First-principles data

We ran RPBE on r²SCAN geometries on Ru migration by the vacancy mechanism in Pd2Si in P-62m (on Pd's site, paired with a vacancy of Pd) (remark: the same calculation in r2SCAN missed its lab check) and found that its activation energy of diffusion at a fixed vacancy concentration is 1.25 eV.

When vacancy-mediated Ga diffusion in RuTi in Pm-3m, cubic (occupying the Ru lattice site, associated with a missing Ru atom) is calculated with RPBE on r²SCAN geometries (remark: the same calculation in r2SCAN missed its lab check; an upper bound), the activation energy of diffusion at a fixed vacancy concentration is 3.83 eV.

We ran optB86b-vdW on r²SCAN geometries on vacancy-mediated K diffusion in CuAl2 in I4/mcm, tetragonal (occupying the Al lattice site, associated with a missing Al atom) (remark: the same calculation in r2SCAN missed its lab check) and found that its activation energy of diffusion at a fixed vacancy concentration is 0.49 eV.

When vacancy-mediated Ni diffusion in ScAl in Pm-3m, cubic (occupying the Sc lattice site, associated with a missing Sc atom) is calculated with r2SCAN meta-GGA (remark: this method missed its lab check; the whole cell distorts, so it may depend on the cell's size; may not be converged with the cell's size; an upper bound), the activation energy of diffusion at a fixed vacancy concentration is 1.73 eV.

We ran optB86b-vdW on r²SCAN geometries on Cd migration by the vacancy mechanism in Ti2AlC in P63/mmc (on Al's site, paired with a vacancy of Al) (remark: the same calculation in r2SCAN missed its lab check) and found that its activation energy of diffusion at a fixed vacancy concentration is 0.68 eV.

We ran optB86b-vdW on r²SCAN geometries on vacancy-mediated vanadium diffusion in RhAl in Pm-3m, cubic (occupying the Rh lattice site, associated with a missing Rh atom) (remark: the same calculation in r2SCAN missed its lab check; an upper bound) and found that its activation energy of diffusion at a fixed vacancy concentration is 3.31 eV.

We ran PBEsol on r²SCAN geometries on Fe migration by the vacancy mechanism in IrAl in Pm-3m (on Al's site, paired with a vacancy of Al) (remark: the same calculation in r2SCAN missed its lab check) and found that its activation energy of diffusion at a fixed vacancy concentration is 2.87 eV.

When vacancy-mediated Pd diffusion in MoP in P-6m2, hexagonal (occupying the Mo lattice site, associated with a missing Mo atom) is calculated with optB86b-vdW on r²SCAN geometries (remark: the same calculation in r2SCAN missed its lab check; a structure wasn't relaxed in its final electronic state; an upper bound), the activation energy of diffusion at a fixed vacancy concentration is 3.70 eV.

When vacancy-mediated Ni diffusion in TiSi2 in Cmcm, orthorhombic (substituting for Si, with an Si vacancy partner, cell setting a < c < b) is calculated with optB86b-vdW on r²SCAN geometries (remark: the same calculation in r2SCAN missed its lab check), the activation energy of diffusion at a fixed vacancy concentration is 1.46 eV.

When Zn migration by the vacancy mechanism in TiB2 in P6/mmm (on Ti's site, paired with a vacancy of Ti) is calculated with r2SCAN meta-GGA (remark: this method missed its lab check; may not be converged with the cell's size; an upper bound), the activation energy of diffusion at a fixed vacancy concentration is 5.17 eV.

When vacancy-mediated Cr diffusion in MoN in Pnma, orthorhombic (substituting for Mo, with an Mo vacancy partner, cell setting b < c < a) is calculated with PBEsol on r²SCAN geometries (remark: the same calculation in r2SCAN missed its lab check; the perfect host can distort, which makes this less sure), the activation energy of diffusion at a fixed vacancy concentration is 2.59 eV.

When vacancy-mediated Ta diffusion in AuAl2 in Fm-3m, cubic (occupying the Al lattice site, associated with a missing Al atom) is calculated with r2SCAN meta-GGA (remark: this method missed its lab check), the activation energy of diffusion at a fixed vacancy concentration is 1.26 eV.

We ran r2SCAN meta-GGA on vacancy-mediated Rh diffusion in WSi2 in I4/mmm, tetragonal (occupying the W lattice site, associated with a missing W atom) (remark: this method missed its lab check; may not be converged with the cell's size; an upper bound) and found that its activation energy of diffusion at a fixed vacancy concentration is 6.60 eV.

We ran optB86b-vdW on r²SCAN geometries on vacancy-mediated Bi diffusion in TiAl3 in I4/mmm, tetragonal (occupying the Al lattice site, associated with a missing Al atom) (remark: the same calculation in r2SCAN missed its lab check; an upper bound) and found that its activation energy of diffusion at a fixed vacancy concentration is 0.41 eV.

We ran optB86b-vdW on r²SCAN geometries on vacancy-mediated Y diffusion in NbC in Fm-3m, cubic (occupying the Nb lattice site, associated with a missing Nb atom) (remark: the same calculation in r2SCAN missed its lab check) and found that its activation energy of diffusion at a fixed vacancy concentration is 5.06 eV.

We ran PBEsol on r²SCAN geometries on W migration by the vacancy mechanism in OsAl in Pm-3m (starting from W on Os's site and a vacancy of Os, whose lowest pair has W moved to Al's site) (remark: the same calculation in r2SCAN missed its lab check; may not be converged with the cell's size; an upper bound) and found that its activation energy of diffusion at a fixed vacancy concentration is 2.70 eV.

When vacancy-mediated Hf diffusion in PtAl2 in Fm-3m, cubic (occupying the Al lattice site, associated with a missing Al atom) is calculated with r2SCAN meta-GGA (remark: this method missed its lab check), the activation energy of diffusion at a fixed vacancy concentration is 0.87 eV.

We ran r2SCAN meta-GGA on Au migration by the vacancy mechanism in VN in P-6m2 (on N's site, paired with a vacancy of N) (remark: this method missed its lab check; an upper bound) and found that its activation energy of diffusion at a fixed vacancy concentration is 2.53 eV.

We ran RPBE on r²SCAN geometries on Ir migration by the vacancy mechanism in ZrN in Fm-3m (on Zr's site, paired with a vacancy of Zr) (remark: the same calculation in r2SCAN missed its lab check) and found that its activation energy of diffusion at a fixed vacancy concentration is 2.29 eV.

We ran PBEsol on r²SCAN geometries on vacancy-mediated K diffusion in RhSi in Pnma, orthorhombic (Si-substitutional, in a pair with V_Si, axes chosen so that c > a > b) (remark: the same calculation in r2SCAN missed its lab check) and found that its activation energy of diffusion at a fixed vacancy concentration is 0.73 eV.

When vacancy-mediated K diffusion in Al3Sc in Pm-3m, cubic (occupying the Al lattice site, associated with a missing Al atom) is calculated with optB86b-vdW on r²SCAN geometries (remark: the same calculation in r2SCAN missed its lab check), the activation energy of diffusion at a fixed vacancy concentration is 0.77 eV.

When V migration by the vacancy mechanism in NbAl3 in I4/mmm (on Al's site, paired with a vacancy of Al) is calculated with PBEsol on r²SCAN geometries (remark: the same calculation in r2SCAN missed its lab check; an upper bound), the activation energy of diffusion at a fixed vacancy concentration is 0.85 eV.

When Cr migration by the vacancy mechanism in Ti2N in P42/mnm (on Ti's site, paired with a vacancy of Ti) is calculated with PBEsol on r²SCAN geometries (remark: the same calculation in r2SCAN missed its lab check), the activation energy of diffusion at a fixed vacancy concentration is 2.55 eV.

When vacancy-mediated vanadium diffusion in Ni2Al3 in P-3m1, trigonal (occupying the Al lattice site, associated with a missing Al atom) is calculated with optB86b-vdW on r²SCAN geometries (remark: the same calculation in r2SCAN missed its lab check; an upper bound), the activation energy of diffusion at a fixed vacancy concentration is 0.60 eV.